hydroxylated α-Al2O3(0001), with 15.3 bridging OH per nm², band of the bend of OH bonded to two Al (the 3rd highest in wavenumber of 3 such; one mode per cell) at the reacting site before the step O-H* + SiMe3(NMe2) → O-SiMe3* + HNMe2, 1.4 nm² cell; DFT-PBEsol (remark: not checked against measurements; less sure, as it couples to atoms that were held; rough, from few k-points); infrared intensity (per cell, summed over both in-plane directions) 580 km/mol
NH2/NH-terminated β-Si3N4(0001) (6.0 NH2 nm⁻², 6.0 NH nm⁻²), band of the C-C stretch of CH bonded to two C and Hf (mixed with the bend of CH bonded to two C and Hf; C-C stretch of CH3 bonded to C; the 3rd highest in wavenumber of 3 such; one mode per cell) at the reacting site after the step N-H* + Hf(MeCp)2Me(OMe) → N-Hf(MeCp)2(OMe)* + CH4, lateral cell size 1.5 nm²; r²SCAN+rVV10 (remark: not checked against measurements; the product may have lower forms); infrared intensity (per cell, field normal to the surface) 0.0 km/mol
otherwise H-terminated Si(001)-2×1, band of the Ge-O stretch of OH bonded to Ge (one mode per cell) at the reacting site after the step H2O(g) → OH* + H* (at the two atoms of one dimer (bare Ge and bare Ge)), lateral cell size 2.4 nm²; rev-vdW-DF2 (remark: not checked against measurements; the product may have lower forms); infrared intensity (per cell, field normal to the surface) 24 km/mol
OH-terminated α-cristobalite SiO2(101) with 4.9 single Si-OH groups per nm², band of the antisymmetric deformation of CH3 bonded to In (4 modes per cell) at the reacting site after the step O-H* + InMe3 → O-InMe2* + CH4, lateral cell size 1.6 nm²; DFT-PBEsol (remark: not checked against measurements; the product may have lower forms; rough, from few k-points); infrared intensity (per cell, summed over both in-plane directions) 8.3 km/mol
hydroxylated monoclinic HfO2(-111) slab carrying 2.3 bridging and 2.3 terminal OH groups per square nanometer, band of the bend of OH bonded to two Hf (the lower in wavenumber of 2 such; one mode per cell) at the reacting site after the step O-H* + O-HfCl3* → (O)2HfCl2* + HCl (earlier: HfCl4 binds at O-H and loses Cl as HCl), lateral cell size 1.3 nm²; DFT-PBEsol (remark: not checked against measurements; the product may have lower forms); infrared intensity (per cell, field normal to the surface) 15 km/mol
Ge(100)-(2×1), with one OH and one H on each dimer, and every OH on the same side of the row, band of the antisymmetric deformation of CH3 bonded to Si (6 modes per cell) at the reacting site after the step O-H* + SiMe3(NMe2) → O-SiMe3* + HNMe2, 1.3 nm² cell; DFT-PBEsol (remark: not checked against measurements; the product may have lower forms); infrared intensity (per cell, field normal to the surface) 6.2 km/mol
clean (0001) surface of ruthenium, band of the Mo-O stretch of O bonded to Mo and Ru (one mode per cell) at the reacting site after the step MoOCl4 → MoOCl3* + Cl*, lateral cell size 1.0 nm²; DFT-PBEsol (remark: not checked against measurements; the product may have lower forms); infrared intensity (per cell, field normal to the surface) 5.2 km/mol